copper zinc oxide CuZn₉O₁₀ (No. 1)
functional: r2SCAN+U+rVV10
bulk modulus: 149 GPa

N2 O2 Sc3 Ti1 (No. 166)
functional: DFT-r2SCAN
bulk modulus: 211 GPa

Ti2ReIr (P4/mmm)
functional: DFT-r2SCAN
bulk modulus: 248 GPa

ScNbFe₃Al intermetallic (No. 160)
functional: DFT-r2SCAN
bulk modulus: 132 GPa

Ti3Mn2CuO (Fd-3m)
functional: DFT-r2SCAN
bulk modulus: 136 GPa

Mg3Hf5B8 (P-6m2)
functional: DFT-r2SCAN
bulk modulus: 139 GPa

cobalt palladium platinum germanide Co₂PdPtGe₂ (No. 38)
functional: DFT-r2SCAN
bulk modulus: 173 GPa

Mn2TiTe4 (Cmmm)
functional: DFT-r2SCAN
bulk modulus: 39 GPa

Th₅Fe₄OsC₅H₅ (No. 84)
functional: DFT-r2SCAN
bulk modulus: 150 GPa

lithium titanium vanadium nitride LiTi₄V₃N₈ (No. 166)
functional: DFT-r2SCAN
bulk modulus: 250 GPa

TiFeCoGe (F-43m)
functional: DFT-r2SCAN
bulk modulus: 183 GPa

calcium cobalt carbide CaCo₃C (No. 221)
functional: DFT-r2SCAN
bulk modulus: 131 GPa